First-principles data

Within PBE0, silver aluminum disulfide (#160) is found to have a theoretical lowest direct bandgap of 3.473 eV. Experimentally, AgAlS2 (chalcopyrite, I-42d) has a band gap of 3.13 eV.